Compound, Theory, Remark, Binding energy of the free neutral atom to the sheet (positive if bound) [eV]
nitrogen ad-atom on a free-standing WSi2N4 sheet one layer thick, r²SCAN+rVV10, not checked against measurements, 0.12
single Ti atom adsorbed on a free-standing 2H-WS2 monolayer at +2% biaxial strain, r²SCAN+rVV10, not checked against measurements, 2.71
an adatom of Zr on free-standing monolayer 2H-MoTe2, HSE06 hybrid DFT, the same atoms are lower as another defect; not checked against measurements, 1.98
an adatom of Re on free-standing monolayer 2H-MoS2, rev-vdW-DF2, the same atoms are lower as another defect; not checked against measurements, 2.36
single-atom Al adsorbate on free-standing puckered SnS monolayer, HSE06 hybrid DFT, not checked against measurements, 1.59
Co_i (within the layer) in free-standing single-layer InSe, r²SCAN+rVV10, not checked against measurements, 3.05
Te adatom on a freestanding 2H-WSe2 monolayer, rev-vdW-DF2, not checked against measurements, 1.05
potassium ad-atom on a free-standing GaSe sheet one layer thick, rev-vdW-DF2, depends on the cell's size; its spin or shape changed in this method; not checked against measurements, 1.52
an adatom of Al on free-standing monolayer antimonene (buckled honeycomb), rev-vdW-DF2, depends on the cell's size; its spin or shape changed in this method; not checked against measurements, 2.13